[DFT-r2SCAN] a-InGaZnO (In:Ga:Zn = 1:1:4), In atom (bonded to 5 O; to 6 O without the defect; 2.88 Å from the defect) at an O vacancy (charge +2; the missing O was bonded to 2 In and 2 Zn; nearest metals Zn at 2.2 Å, Zn at 2.2 Å, Ga at 2.7 Å, In at 2.8 Å and In at 2.9 Å) (remark: not checked against measurements; a learned potential made the glass; without the cell's charged background, about 0.2 eV higher per unit of positive charge; with the core hole its sign may differ): ΔEB(In 1s, initial state) with respect to the pristine-film In average = 0.18 eV, initial-state In 1s core-level binding energy shift relative to the same atom in the defect-free structure = 0.37 eV
[DFT-r2SCAN] amorphous In-Zn oxide (In:Zn = 2:1), In atom (bonded to 6 O; 3.99 Å from the defect) at an O vacancy holding one H (charge +1; as H on metal; the missing O was bonded to 3 In; nearest metals In at 2.1 Å, In at 2.2 Å, In at 2.5 Å, Zn at 3.1 Å and Zn at 3.1 Å) (remark: not checked against measurements; a learned potential made the glass; without the cell's charged background, about 0.2 eV higher per unit of positive charge; with the core hole its sign may differ): ΔEB(In 1s, initial state) with respect to the pristine-film In average = 0.57 eV, initial-state In 1s core-level binding energy shift relative to the same atom in the defect-free structure = 0.40 eV
[DFT-r2SCAN] amorphous indium-gallium oxide (3:1 In:Ga), In atom (bonded to 5 O; 3.58 Å from the defect) at interstitial H (charge +1; as a hydroxyl; nearest metals Ga at 2.5 Å, In at 2.5 Å, Ga at 2.7 Å, In at 2.7 Å and Ga at 3.0 Å) (remark: not checked against measurements; a learned potential made the glass; includes a lasting rearrangement of the glass; without the cell's charged background, about 0.2 eV higher per unit of positive charge; with the core hole its sign may differ): ΔEB(In 1s, initial state) with respect to the pristine-film In average = 0.16 eV, initial-state In 1s core-level binding energy shift relative to the same atom in the defect-free structure = 0.20 eV
[DFT-r2SCAN] a-In2O3, In atom (bonded to 5 O and 1 H; to 6 O without the defect; 2.13 Å from the defect) at an O vacancy holding two H (charge +2; as one H on metal and a hydroxyl; the missing O was bonded to 4 In; nearest metals In at 2.0 Å, In at 2.3 Å, In at 2.4 Å, In at 2.9 Å and In at 4.0 Å) (remark: not checked against measurements; a learned potential made the glass; without the cell's charged background, about 0.2 eV higher per unit of positive charge; with the core hole its sign may differ): ΔEB(In 1s, initial state) with respect to the pristine-film In average = 0.37 eV, initial-state In 1s core-level binding energy shift relative to the same atom in the defect-free structure = 0.30 eV